Relaxed structures from a DFT study of B substituting for Si at the Σ3 (112)[1-10] symmetric tilt grain boundary in diamond-cubic Si

They can include metastable forms and reference structures, such as a clean host or a free molecule. Learned potentials proposed many of the starting structures, and made any amorphous part.

A periodic cell (BSi223, charge -1), relaxed in r2SCAN:
224
Lattice="11.549 9.4297 0 -3.8497 9.4297 0 0 0 31.8957" pbc="T T T"
Si -2.778 10.245 0.082
Si 0.858 10.242 0.08
Si 4.922 10.246 0.083
Si 8.558 10.242 0.081
Si 2.888 11.464 0.443
Si 10.588 11.465 0.443
Si -0.958 11.7 0.495
Si 6.742 11.701 0.495
Si 0.894 6.314 1.679
Si 4.881 6.317 1.676
Si -2.187 8.613 1.723
Si 0.269 8.615 1.732
Si 5.513 8.614 1.723
Si 7.968 8.615 1.732
Si 4.745 15.745 1.679
Si 8.732 15.746 1.675
Si -0.964 2.991 2.676
Si 2.891 3.176 2.695
Si 2.889 5.577 2.74
Si 2.885 12.421 2.674
Si 6.74 12.607 2.695
Si 6.74 15.007 2.74
Si -0.964 5.372 2.784
Si 2.886 14.802 2.781
Si 0.99 2.334 3.821
Si 0.937 11.762 3.833
Si 4.839 11.764 3.82
Si 8.635 11.763 3.834
Si -2.808 9.407 3.869
Si 0.879 9.405 3.891
Si 4.891 9.407 3.869
Si 8.578 9.406 3.892
Si 2.896 8.634 4.915
Si 6.745 18.065 4.915
Si -0.967 6.22 5.004
Si 6.733 6.221 5
Si 2.891 6.276 4.986
Si 6.74 15.706 4.986
Si -0.977 8.592 5.092
Si 6.722 8.593 5.091
Si 0.97 3.118 6.036
Si 4.816 12.548 6.033
Si 0.974 5.471 6.105
Si 4.802 5.468 6.115
Si 0.959 12.541 6.053
Si 8.655 12.542 6.055
Si 4.821 14.901 6.101
Si 8.649 14.898 6.119
Si -0.952 2.341 7.143
Si 2.898 11.769 7.145
Si 2.908 9.407 7.183
Si 10.607 9.408 7.183
Si -0.969 11.753 7.158
Si 6.724 11.755 7.158
Si -0.981 9.391 7.297
Si 6.716 9.393 7.295
Si 4.807 6.244 8.347
Si 0.974 6.257 8.331
Si 0.988 8.608 8.313
Si 8.685 8.608 8.309
Si 4.818 15.687 8.326
Si -2.91 8.597 8.41
Si 4.79 8.595 8.41
Si 8.651 15.675 8.353
Si -0.947 3.128 9.352
Si 2.881 3.12 9.367
Si 2.904 12.556 9.355
Si 6.715 12.551 9.367
Si -0.952 5.497 9.462
Si 2.884 5.487 9.483
Si 2.897 14.924 9.464
Si 6.72 14.918 9.485
Si 0.961 2.273 10.431
Si 0.975 11.742 10.4
Si 4.802 11.7 10.448
Si 8.664 11.743 10.381
Si 0.986 9.397 10.523
Si 8.678 9.399 10.518
Si -2.897 9.369 10.676
Si 4.802 9.367 10.676
Si -0.93 6.302 11.706
Si 2.871 6.294 11.729
Si 6.768 6.295 11.71
Si 6.687 15.722 11.734
Si -0.884 8.667 11.774
Si 2.82 8.658 11.806
Si 6.815 8.661 11.773
Si 10.513 8.66 11.799
Si 0.983 12.626 12.533
Si 8.66 12.63 12.51
Si 0.965 3.014 12.615
Si 4.788 12.429 12.641
Si 8.66 14.949 12.73
Si 0.964 5.373 12.753
Si 4.829 5.511 12.76
Si 4.789 14.785 12.783
Si 2.967 2.442 13.734
Si 6.81 11.87 13.735
Si 10.511 11.875 13.737
Si 2.803 11.876 13.814
Si -0.266 9.582 13.934
Si 7.424 9.579 13.935
Si 9.889 9.583 13.942
Si 2.203 9.581 13.951
Si 0.976 5.315 15.092
Si 4.854 5.409 15.116
Si 4.756 14.666 15.125
Si 8.656 14.873 15.08
Si 2.938 4.05 15.485
Si -1.002 4.059 15.483
Si 6.771 13.471 15.492
Si 2.826 13.36 15.709
Si 6.835 8.607 16.04
Si 10.467 8.603 16.041
Si -0.847 8.638 16.051
Si 2.793 8.707 16.095
Si -2.882 7.412 16.399
Si 4.8 7.407 16.398
Si 8.647 7.146 16.451
Si 0.985 7.208 16.459
Si -1.045 3.116 17.626
Si 2.995 3.135 17.638
Si 6.703 12.536 17.641
B 2.789 12.555 17.618
Si -0.21 10.285 17.666
Si 7.411 10.255 17.67
Si 9.867 10.25 17.66
Si 2.271 10.506 17.657
Si 0.96 6.256 18.635
Si 4.84 6.375 18.593
Si 4.558 13.187 18.554
Si 1.159 13.398 18.596
Si 4.772 15.609 18.624
Si 8.652 15.857 18.616
Si 0.971 3.86 18.67
Si 8.612 13.473 18.706
Si 2.884 7.099 19.714
Si 2.825 9.475 19.743
Si 6.677 16.495 19.732
Si -0.94 7.102 19.757
Si 6.759 7.093 19.756
Si 6.812 9.448 19.826
Si 10.496 9.431 19.793
Si -0.862 9.461 19.806
Si 0.956 0.786 20.822
Si 4.794 10.225 20.841
Si 4.771 12.582 20.843
Si 0.957 3.148 20.906
Si 0.992 12.633 20.86
Si 8.655 12.634 20.923
Si 1.002 10.261 21.003
Si 8.671 10.263 21.014
Si 2.886 6.315 21.931
Si 6.725 15.732 21.949
Si -0.957 3.961 22.028
Si 2.9 3.956 21.977
Si -0.959 6.318 21.973
Si 6.737 6.305 21.971
Si 2.892 13.377 22.029
Si 6.694 13.379 21.984
Si 0.978 7.102 23.062
Si 4.8 7.085 23.059
Si 8.666 7.099 23.068
Si -2.907 9.448 23.093
Si 4.79 9.446 23.103
Si 8.646 16.515 23.056
Si 0.989 9.462 23.206
Si 8.678 9.46 23.215
Si 2.889 3.174 24.213
Si 6.71 10.248 24.227
Si -0.982 10.25 24.216
Si 6.715 12.599 24.219
Si -0.96 3.182 24.258
Si 2.91 10.259 24.329
Si 10.609 10.261 24.321
Si 2.89 12.61 24.261
Si 0.978 6.305 25.267
Si 4.793 6.299 25.268
Si 4.824 15.734 25.274
Si 8.643 15.731 25.266
Si 0.978 3.938 25.372
Si 4.799 3.931 25.374
Si 4.818 13.368 25.386
Si 8.64 13.362 25.363
Si -0.966 7.116 26.293
Si 6.731 7.116 26.299
Si 2.888 7.155 26.349
Si 6.736 16.586 26.348
Si -0.979 9.462 26.43
Si 6.718 9.46 26.439
Si 2.896 9.489 26.594
Si 10.596 9.491 26.589
Si 0.996 3.134 27.62
Si 0.927 12.561 27.622
Si 4.843 12.562 27.63
Si 8.625 12.563 27.614
Si -2.816 10.198 27.713
Si 0.884 10.195 27.691
Si 4.881 10.197 27.719
Si 8.585 10.197 27.691
Si -0.963 6.236 28.426
Si 6.735 6.234 28.43
Si 2.887 6.423 28.535
Si 6.737 15.854 28.535
Si -0.965 3.915 28.641
Si 2.884 13.343 28.65
Si 2.886 4.062 28.672
Si 6.737 13.493 28.672
Si -2.809 6.997 29.659
Si 0.884 6.995 29.658
Si 4.889 6.996 29.661
Si 4.734 16.425 29.658
Si -2.193 9.287 29.865
Si 0.272 9.286 29.857
Si 5.507 9.286 29.868
Si 7.973 9.287 29.858
Si -0.962 3.991 30.997
Si 2.887 4.146 31.012
Si 2.887 13.423 31.003
Si 6.739 13.576 31.012
Si 0.915 5.395 31.416
Si 4.858 5.395 31.417
Si 4.766 14.826 31.417
Si 8.71 14.825 31.415

A periodic cell (BSi223, charge -1), relaxed in r2SCAN:
224
Lattice="11.549 9.4297 0 -3.8497 9.4297 0 0 0 31.8957" pbc="T T T"
Si -2.778 10.248 0.077
Si 0.857 10.245 0.076
Si 4.921 10.248 0.079
Si 8.557 10.245 0.077
Si 2.887 11.466 0.439
Si 10.587 11.466 0.437
Si -0.959 11.703 0.49
Si 6.74 11.703 0.491
Si 0.894 6.317 1.675
Si 4.88 6.318 1.671
Si -2.188 8.614 1.717
Si 0.267 8.616 1.727
Si 5.512 8.615 1.719
Si 7.968 8.617 1.728
Si 4.744 15.747 1.676
Si 8.73 15.746 1.668
Si -0.966 2.992 2.669
Si 2.889 3.178 2.69
Si 2.889 5.578 2.735
Si 2.884 12.422 2.67
Si 6.74 12.608 2.692
Si 6.74 15.008 2.735
Si -0.966 5.373 2.775
Si 2.884 14.803 2.776
Si 0.988 2.334 3.814
Si 0.935 11.763 3.828
Si 4.838 11.764 3.815
Si 8.635 11.764 3.83
Si -2.81 9.407 3.864
Si 0.877 9.406 3.887
Si 4.889 9.408 3.864
Si 8.578 9.406 3.888
Si 2.894 8.635 4.91
Si 6.745 18.065 4.912
Si -0.969 6.221 4.994
Si 6.731 6.221 4.994
Si 2.889 6.277 4.98
Si 6.741 15.707 4.981
Si -0.979 8.592 5.086
Si 6.721 8.593 5.086
Si 0.966 3.117 6.028
Si 0.956 12.541 6.048
Si 4.814 12.547 6.028
Si 0.969 5.471 6.094
Si 4.801 5.468 6.109
Si 8.657 12.542 6.051
Si 4.821 14.901 6.094
Si 8.651 14.898 6.113
Si -0.952 2.34 7.142
Si -0.974 11.752 7.148
Si 2.895 11.769 7.14
Si 6.724 11.753 7.149
Si 2.906 9.407 7.178
Si 10.607 9.407 7.181
Si -0.984 9.391 7.291
Si 6.715 9.392 7.29
Si 4.804 6.244 8.34
Si 0.967 6.256 8.318
Si 0.984 8.607 8.306
Si 8.683 8.607 8.305
Si 4.819 15.686 8.317
Si 8.655 15.674 8.347
Si -2.91 8.595 8.408
Si 4.788 8.595 8.404
Si -0.944 3.125 9.354
Si 2.873 3.12 9.355
Si 6.718 12.55 9.356
Si 2.899 12.554 9.351
Si -0.951 5.494 9.463
Si 2.874 5.486 9.464
Si 2.898 14.923 9.453
Si 6.724 14.916 9.471
Si 0.964 2.27 10.437
Si 0.964 11.74 10.387
Si 4.805 11.7 10.434
Si 8.664 11.74 10.377
Si 0.979 9.396 10.518
Si 8.676 9.397 10.516
Si -2.896 9.366 10.676
Si 4.8 9.366 10.671
Si -0.925 6.294 11.711
Si 2.853 6.295 11.703
Si 6.769 6.295 11.695
Si 6.698 15.722 11.716
Si -0.884 8.661 11.777
Si 2.815 8.66 11.799
Si 6.811 8.661 11.77
Si 10.512 8.659 11.797
Si 0.963 12.624 12.519
Si 8.659 12.621 12.508
Si 0.97 3.003 12.626
Si 4.799 12.432 12.624
Si 4.812 5.516 12.714
Si 8.661 14.941 12.728
Si 0.969 5.363 12.764
Si 4.801 14.791 12.76
Si 6.809 11.858 13.733
Si 10.508 11.862 13.735
Si 2.971 2.441 13.763
Si 2.802 11.864 13.765
Si -0.266 9.577 13.939
Si 7.411 9.562 13.944
Si 9.882 9.573 13.944
Si 2.204 9.566 13.956
Si 0.981 5.286 15.105
Si 4.809 5.449 15.056
Si 4.787 14.698 15.1
Si 8.66 14.866 15.079
Si -1.002 4.041 15.485
Si 2.958 4.037 15.538
Si 2.807 13.461 15.537
Si 6.774 13.464 15.486
Si 10.473 8.606 16.045
Si -0.857 8.643 16.058
Si 2.794 8.619 16.076
Si 6.818 8.587 16.058
Si -2.883 7.405 16.399
Si 0.958 7.178 16.467
Si 8.654 7.154 16.46
Si 4.802 7.337 16.469
Si -0.998 3.11 17.633
Si 6.766 12.535 17.637
Si 7.421 10.241 17.677
Si -0.258 10.297 17.689
Si 2.183 10.291 17.68
Si 9.88 10.251 17.668
Si 3.166 3.234 17.753
Si 2.605 12.658 17.75
Si 4.81 6.148 18.642
Si 8.663 15.86 18.62
Si 1.029 3.855 18.671
B 4.813 4.045 18.727
Si 0.963 6.25 18.655
Si 4.737 13.279 18.671
Si 8.659 13.474 18.713
Si 4.801 15.673 18.656
Si 6.714 7.049 19.745
Si 2.905 7.057 19.73
Si -0.937 7.104 19.766
Si 2.818 9.425 19.788
Si 6.796 9.416 19.818
Si 10.509 9.449 19.808
Si -0.873 9.46 19.823
Si 6.708 16.524 19.755
Si 0.969 12.723 20.68
Si 0.958 0.805 20.84
Si 4.796 10.227 20.836
Si 0.967 3.164 20.914
Si 4.797 12.587 20.913
Si 8.659 12.624 20.928
Si 8.659 10.246 21.011
Si 0.991 10.327 20.972
Si 2.879 6.304 21.948
Si -0.955 3.959 22.031
Si 2.927 3.95 21.964
Si -0.962 6.317 21.978
Si 6.742 6.308 21.972
Si 2.848 13.383 21.98
Si 6.721 13.385 22.02
Si 6.733 15.739 21.964
Si 0.975 7.126 23.053
Si 4.8 7.087 23.056
Si 8.666 7.103 23.071
Si 4.788 9.449 23.101
Si -2.907 9.456 23.104
Si 8.651 16.524 23.067
Si 0.982 9.496 23.177
Si 8.678 9.463 23.219
Si 2.897 3.178 24.203
Si -0.979 10.259 24.218
Si 6.709 10.251 24.228
Si 2.874 12.616 24.225
Si 6.727 12.602 24.242
Si -0.958 3.187 24.261
Si 2.903 10.268 24.317
Si 10.607 10.266 24.326
Si 0.977 6.322 25.259
Si 4.794 6.305 25.266
Si 4.823 15.737 25.274
Si 8.645 15.736 25.274
Si 4.8 3.936 25.369
Si 0.985 3.952 25.358
Si 4.805 13.371 25.367
Si 8.649 13.367 25.377
Si -0.963 7.123 26.296
Si 6.731 7.119 26.299
Si 2.887 7.163 26.343
Si 6.735 16.59 26.349
Si -0.977 9.467 26.429
Si 6.718 9.463 26.438
Si 2.894 9.496 26.584
Si 10.594 9.494 26.591
Si 0.999 3.143 27.609
Si 0.929 12.566 27.616
Si 4.837 12.567 27.616
Si 8.628 12.566 27.622
Si -2.816 10.206 27.708
Si 0.886 10.201 27.688
Si 4.878 10.203 27.713
Si 8.584 10.201 27.692
Si -0.963 6.24 28.426
Si 6.734 6.238 28.429
Si 2.886 6.429 28.53
Si 6.736 15.857 28.534
Si -0.96 3.919 28.64
Si 2.883 13.347 28.646
Si 2.888 4.068 28.666
Si 6.732 13.496 28.665
Si -2.81 7.001 29.655
Si 0.885 6.999 29.656
Si 4.887 7 29.657
Si 4.733 16.428 29.658
Si -2.193 9.292 29.86
Si 0.272 9.29 29.853
Si 5.504 9.29 29.863
Si 7.97 9.29 29.856
Si -0.96 3.995 30.995
Si 2.887 4.148 31.006
Si 2.886 13.425 30.999
Si 6.735 13.578 31.006
Si 0.916 5.398 31.413
Si 4.857 5.397 31.412
Si 4.765 14.827 31.415
Si 8.708 14.825 31.408

A periodic cell (BSi223, charge -1), relaxed in r2SCAN:
224
Lattice="11.549 9.4297 0 -3.8497 9.4297 0 0 0 31.8957" pbc="T T T"
Si -2.779 10.248 0.078
Si 0.857 10.245 0.077
Si 4.921 10.248 0.08
Si 8.557 10.245 0.078
Si 2.887 11.466 0.44
Si 10.586 11.467 0.439
Si -0.96 11.703 0.491
Si 6.741 11.704 0.491
Si 0.894 6.319 1.676
Si 4.879 6.32 1.672
Si -2.188 8.617 1.72
Si 0.267 8.618 1.729
Si 5.512 8.617 1.72
Si 7.967 8.618 1.73
Si 4.744 15.748 1.676
Si 8.73 15.75 1.669
Si -0.965 2.994 2.67
Si 2.889 3.179 2.691
Si 2.888 5.58 2.736
Si 2.884 12.423 2.67
Si 6.739 12.61 2.691
Si 6.739 15.01 2.736
Si -0.965 5.375 2.776
Si 2.884 14.805 2.776
Si 0.988 2.337 3.816
Si 0.935 11.765 3.829
Si 4.837 11.767 3.815
Si 8.635 11.765 3.829
Si -2.81 9.41 3.867
Si 0.877 9.408 3.889
Si 4.889 9.41 3.866
Si 8.578 9.408 3.889
Si 2.894 8.637 4.913
Si 6.744 18.067 4.914
Si -0.968 6.223 4.995
Si 6.731 6.223 4.994
Si 2.889 6.279 4.981
Si 6.739 15.708 4.981
Si -0.978 8.595 5.09
Si 6.721 8.595 5.087
Si 0.966 3.121 6.03
Si 0.956 12.544 6.048
Si 8.656 12.544 6.048
Si 4.814 12.55 6.029
Si 0.971 5.475 6.099
Si 4.801 5.47 6.11
Si 4.819 14.903 6.097
Si 8.651 14.9 6.11
Si -0.954 2.342 7.14
Si -0.973 11.755 7.149
Si 2.895 11.772 7.141
Si 6.725 11.755 7.146
Si 2.906 9.41 7.181
Si 10.606 9.409 7.183
Si -0.983 9.394 7.295
Si 6.715 9.394 7.291
Si 4.805 6.247 8.341
Si 0.97 6.261 8.324
Si 0.985 8.614 8.314
Si 8.682 8.61 8.309
Si 4.815 15.689 8.322
Si 8.655 15.677 8.341
Si -2.911 8.598 8.411
Si 4.788 8.597 8.406
Si -0.947 3.127 9.35
Si 2.873 3.123 9.356
Si 2.901 12.558 9.351
Si 6.719 12.552 9.352
Si -0.953 5.496 9.457
Si 2.879 5.489 9.472
Si 2.894 14.927 9.461
Si 6.725 14.919 9.466
Si 0.961 2.272 10.43
Si 4.808 11.7 10.428
Si 8.662 11.742 10.376
Si 0.965 11.751 10.39
Si 0.981 9.405 10.526
Si 8.673 9.399 10.519
Si -2.897 9.369 10.68
Si 4.8 9.367 10.672
Si -0.93 6.296 11.703
Si 2.86 6.296 11.716
Si 6.762 6.299 11.708
Si 6.701 15.727 11.708
Si -0.882 8.663 11.78
Si 2.818 8.662 11.805
Si 6.809 8.664 11.777
Si 10.509 8.663 11.801
Si 0.966 12.638 12.523
Si 8.656 12.62 12.508
Si 0.963 3.002 12.617
Si 4.806 12.436 12.615
Si 4.807 14.796 12.748
Si 8.66 14.941 12.724
Si 0.962 5.364 12.751
Si 4.813 5.532 12.764
Si 2.968 2.432 13.74
Si 2.81 11.855 13.745
Si 6.808 11.856 13.736
Si 10.503 11.86 13.735
Si -0.253 9.573 13.944
Si 2.225 9.556 13.973
Si 7.391 9.554 13.963
Si 9.869 9.571 13.951
Si 0.965 5.299 15.089
Si 4.809 5.458 15.124
Si 4.803 14.717 15.086
Si 8.659 14.87 15.074
Si -1.007 4.044 15.481
Si 2.935 4.04 15.49
Si 2.834 13.466 15.49
Si 6.776 13.468 15.483
Si 10.47 8.608 16.049
Si -0.854 8.637 16.059
Si 2.827 8.596 16.097
Si 6.787 8.573 16.083
Si -2.886 7.407 16.398
Si 0.966 7.181 16.466
Si 8.645 7.162 16.46
Si 4.806 7.282 16.663
Si -1.026 3.113 17.63
Si 6.792 12.536 17.634
Si 2.999 3.176 17.666
Si 7.42 10.235 17.682
Si -0.258 10.29 17.694
Si 2.189 10.277 17.686
Si 9.876 10.25 17.673
Si 2.772 12.597 17.662
B 4.812 6.425 18.64
Si 8.662 15.868 18.622
Si 0.97 3.868 18.678
Si 4.815 4.313 18.712
Si 1.032 6.265 18.658
Si 4.796 13.295 18.679
Si 8.658 13.484 18.718
Si 4.733 15.69 18.657
Si 3.084 7.024 19.633
Si 6.536 7.021 19.646
Si 6.678 16.522 19.746
Si -0.907 7.1 19.757
Si 2.835 9.394 19.79
Si 6.786 9.388 19.815
Si 10.504 9.447 19.811
Si -0.875 9.457 19.831
Si 0.954 0.798 20.844
Si 4.8 10.229 20.834
Si 0.966 3.156 20.917
Si 4.798 12.585 20.919
Si 8.653 12.616 20.927
Si 0.975 12.672 20.867
Si 8.646 10.235 21.006
Si 1.003 10.277 20.986
Si 2.91 6.317 21.888
Si 6.712 6.326 21.911
Si -0.958 3.953 22.03
Si 2.897 3.962 22.014
Si -0.958 6.314 21.97
Si 2.882 13.402 22.033
Si 6.721 13.387 22.023
Si 6.727 15.741 21.956
Si 0.996 7.109 23.025
Si 8.644 7.101 23.037
Si 4.8 7.081 23.056
Si 4.788 9.445 23.099
Si -2.908 9.451 23.107
Si 8.651 16.52 23.058
Si 0.985 9.475 23.193
Si 8.675 9.459 23.215
Si 2.884 3.173 24.235
Si 6.708 10.248 24.227
Si -0.98 10.252 24.222
Si 6.727 12.599 24.245
Si -0.959 3.182 24.263
Si 2.908 10.263 24.321
Si 10.604 10.261 24.324
Si 2.888 12.614 24.259
Si 0.986 6.314 25.242
Si 4.794 6.303 25.266
Si 4.814 15.738 25.251
Si 8.645 15.733 25.266
Si 0.975 3.946 25.378
Si 4.801 3.935 25.379
Si 4.815 13.372 25.385
Si 8.649 13.365 25.377
Si -0.958 7.117 26.283
Si 6.731 7.117 26.296
Si 2.887 7.158 26.343
Si 6.729 16.586 26.334
Si -0.977 9.461 26.432
Si 6.718 9.461 26.438
Si 2.895 9.492 26.588
Si 10.593 9.49 26.59
Si 0.994 3.137 27.622
Si 0.928 12.563 27.624
Si 4.841 12.565 27.628
Si 8.628 12.564 27.623
Si -2.817 10.2 27.709
Si 0.886 10.198 27.691
Si 4.879 10.2 27.715
Si 8.584 10.198 27.691
Si -0.959 6.236 28.418
Si 6.736 6.236 28.427
Si 2.886 6.426 28.53
Si 6.733 15.855 28.524
Si -0.963 3.916 28.647
Si 2.886 4.065 28.671
Si 2.884 13.346 28.651
Si 6.735 13.494 28.67
Si -2.81 6.999 29.646
Si 0.884 6.997 29.655
Si 4.888 6.998 29.656
Si 4.734 16.427 29.655
Si -2.194 9.288 29.861
Si 0.271 9.288 29.855
Si 5.505 9.288 29.864
Si 7.97 9.288 29.856
Si -0.963 3.997 30.999
Si 2.886 4.149 31.01
Si 2.887 13.426 31.003
Si 6.737 13.58 31.009
Si 0.915 5.399 31.414
Si 4.857 5.398 31.413
Si 4.766 14.829 31.415
Si 8.708 14.831 31.408

A periodic cell (BSi223, charge -1), relaxed in r2SCAN:
224
Lattice="11.549 9.4297 0 -3.8497 9.4297 0 0 0 31.8957" pbc="T T T"
Si -2.777 10.248 0.078
Si 0.858 10.244 0.075
Si 4.922 10.248 0.079
Si 8.558 10.244 0.076
Si 2.888 11.466 0.438
Si 10.588 11.466 0.438
Si -0.958 11.703 0.489
Si 6.741 11.703 0.49
Si 0.895 6.316 1.671
Si 4.881 6.318 1.671
Si -2.187 8.616 1.719
Si 0.269 8.616 1.726
Si 5.513 8.615 1.719
Si 7.968 8.617 1.727
Si 4.745 15.747 1.674
Si 8.731 15.748 1.671
Si -0.964 2.992 2.67
Si 2.891 3.178 2.691
Si 2.889 5.579 2.735
Si 2.885 12.422 2.669
Si 6.74 12.608 2.691
Si 6.739 15.009 2.735
Si -0.963 5.374 2.775
Si 2.886 14.804 2.775
Si 0.989 2.336 3.817
Si 0.937 11.764 3.828
Si 4.839 11.765 3.815
Si 8.636 11.764 3.828
Si -2.809 9.409 3.866
Si 0.879 9.406 3.886
Si 4.891 9.409 3.865
Si 8.578 9.407 3.887
Si 2.895 8.636 4.911
Si 6.745 18.066 4.912
Si -0.965 6.222 4.994
Si 6.732 6.222 4.993
Si 2.889 6.277 4.98
Si 6.74 15.708 4.98
Si -0.977 8.594 5.087
Si 6.722 8.594 5.087
Si 0.966 3.119 6.032
Si 0.958 12.542 6.048
Si 4.816 12.549 6.029
Si 8.657 12.543 6.048
Si 0.971 5.472 6.1
Si 4.801 5.469 6.108
Si 4.821 14.903 6.095
Si 8.653 14.899 6.108
Si -0.954 2.342 7.143
Si -0.971 11.754 7.15
Si 2.898 11.771 7.141
Si 6.726 11.754 7.149
Si 2.908 9.408 7.18
Si 10.606 9.409 7.181
Si -0.982 9.393 7.292
Si 6.717 9.393 7.291
Si 4.805 6.246 8.338
Si 0.969 6.257 8.326
Si 0.986 8.609 8.308
Si 8.684 8.61 8.309
Si 4.818 15.689 8.319
Si 8.657 15.676 8.339
Si -2.91 8.597 8.407
Si 4.79 8.597 8.406
Si -0.951 3.127 9.355
Si 2.875 3.122 9.358
Si 2.905 12.556 9.352
Si 6.72 12.552 9.356
Si -0.955 5.496 9.463
Si 2.88 5.489 9.472
Si 2.896 14.926 9.454
Si 6.728 14.918 9.464
Si 0.96 2.272 10.429
Si 0.97 11.742 10.385
Si 4.811 11.702 10.438
Si 8.66 11.743 10.389
Si 0.981 9.397 10.518
Si 8.676 9.4 10.521
Si -2.899 9.369 10.675
Si 4.804 9.368 10.673
Si -0.938 6.295 11.711
Si 2.861 6.295 11.717
Si 6.769 6.299 11.696
Si 6.705 15.726 11.704
Si -0.886 8.662 11.773
Si 2.818 8.662 11.799
Si 6.813 8.664 11.778
Si 10.513 8.662 11.801
Si 0.973 12.627 12.516
Si 8.651 12.622 12.524
Si 0.958 3.006 12.616
Si 4.813 12.436 12.627
Si 0.961 5.366 12.75
Si 4.822 5.515 12.738
Si 4.81 14.798 12.738
Si 8.653 14.942 12.742
Si 2.966 2.438 13.73
Si 10.505 11.859 13.742
Si 2.813 11.873 13.762
Si 6.809 11.867 13.77
Si -0.267 9.578 13.934
Si 2.201 9.58 13.948
Si 7.418 9.567 13.953
Si 9.883 9.565 13.956
Si 0.964 5.293 15.087
Si 4.834 5.429 15.092
Si 4.805 14.734 15.067
Si 8.636 14.866 15.097
Si -1.015 4.049 15.485
Si 2.939 4.043 15.482
Si 2.869 13.46 15.539
Si 6.748 13.465 15.543
Si -0.854 8.628 16.049
Si 2.792 8.638 16.064
Si 6.846 8.616 16.081
Si 10.447 8.599 16.07
Si -2.894 7.411 16.414
Si 4.814 7.399 16.407
Si 8.644 7.119 16.518
Si 0.968 7.178 16.454
Si -1.064 3.121 17.632
Si 2.984 3.125 17.635
Si -0.217 10.269 17.674
Si 2.256 10.33 17.68
Si 7.361 10.324 17.69
Si 9.829 10.267 17.665
Si 3.041 12.631 17.747
Si 6.578 12.63 17.751
Si 0.959 6.251 18.642
Si 4.825 6.427 18.629
Si 8.65 15.861 18.632
Si 0.957 3.853 18.673
Si 4.88 4.049 18.708
B 4.809 13.289 18.689
Si 8.593 13.479 18.708
Si 4.806 15.417 18.65
Si 6.811 7.049 19.74
Si 6.656 16.48 19.725
Si -0.94 7.1 19.764
Si 2.865 7.096 19.752
Si 6.823 9.418 19.815
Si 10.473 9.42 19.786
Si -0.869 9.457 19.818
Si 2.824 9.451 19.803
Si 4.813 12.649 20.661
Si 0.938 0.778 20.817
Si 4.817 10.267 20.807
Si 0.952 3.141 20.911
Si 0.977 12.644 20.927
Si 8.653 12.64 20.925
Si 0.987 10.272 21.015
Si 8.663 10.266 21.013
Si 6.731 15.73 21.947
Si -0.959 3.959 22.03
Si 2.877 3.952 22.016
Si -0.958 6.316 21.979
Si 2.882 6.307 21.958
Si 6.74 6.303 21.964
Si 2.95 13.376 21.975
Si 6.677 13.377 21.962
Si 4.807 7.103 23.045
Si 0.973 7.107 23.072
Si 8.669 7.1 23.062
Si -2.911 9.447 23.093
Si 4.793 9.473 23.075
Si 8.645 16.516 23.057
Si 0.985 9.467 23.215
Si 8.676 9.461 23.213
Si 2.88 3.172 24.239
Si -0.988 10.25 24.221
Si 6.708 10.253 24.222
Si 2.91 12.616 24.222
Si 6.711 12.603 24.201
Si -0.96 3.183 24.26
Si 2.916 10.267 24.319
Si 10.606 10.262 24.32
Si 4.815 3.94 25.348
Si 0.976 6.308 25.275
Si 4.797 6.312 25.255
Si 4.825 15.736 25.268
Si 8.642 15.732 25.265
Si 0.97 3.942 25.385
Si 4.82 13.37 25.377
Si 8.635 13.363 25.353
Si -0.969 7.117 26.296
Si 6.733 7.12 26.294
Si 2.891 7.16 26.343
Si 6.735 16.588 26.345
Si -0.983 9.462 26.433
Si 6.717 9.464 26.433
Si 2.898 9.494 26.585
Si 10.595 9.492 26.587
Si 0.993 3.136 27.627
Si 0.935 12.569 27.602
Si 4.843 12.566 27.622
Si 8.623 12.566 27.607
Si -2.819 10.2 27.714
Si 0.886 10.202 27.682
Si 4.881 10.201 27.715
Si 8.583 10.2 27.686
Si -0.965 6.237 28.427
Si 6.735 6.238 28.425
Si 2.889 6.427 28.53
Si 6.737 15.856 28.531
Si -0.969 3.916 28.641
Si 2.886 13.347 28.643
Si 2.892 4.066 28.661
Si 6.736 13.495 28.667
Si -2.81 6.999 29.658
Si 0.886 6.999 29.652
Si 4.89 6.999 29.657
Si 4.734 16.428 29.654
Si -2.192 9.288 29.863
Si 0.273 9.291 29.851
Si 5.506 9.289 29.863
Si 7.972 9.29 29.853
Si -0.964 3.994 30.995
Si 2.891 4.147 31.003
Si 2.887 13.424 30.997
Si 6.738 13.578 31.007
Si 0.917 5.396 31.408
Si 4.859 5.397 31.412
Si 4.766 14.827 31.412
Si 8.708 14.827 31.413
